First-principles data

bare, unpassivated NiSi(010) (space group No. 62, Pnma setting, b shortest), O atom (bonded to C, and to Si of the surface) of intact adsorbed HCOOH, adsorption density 0.89 nm⁻² by r2SCAN ΔSCF on r2SCAN+rVV10 geometries (remark: not checked against measurements; the thin slab distorts; the surface is metastable, as it has a lower form) => core-level O 1s binding-energy shift (relative to O bonded to C in gaseous HCOOH, after adding the adsorbate-free surface's work function) -2.48 eV, initial-state part of the O 1s shift (relative to O bonded to C in gaseous HCOOH, after adding the adsorbate-free surface's work function) 0.96 eV, final-state (screening) part of the O 1s shift (relative to O bonded to C in gaseous HCOOH, after adding the adsorbate-free surface's work function) -3.44 eV